Simulation summary

MgSnO2 (P4mm, #99) by LDA => volume 16.9 Å³/atom
NaAu3S2 (C2/m, #12) by r2SCAN => calculated band gap 1.39 eV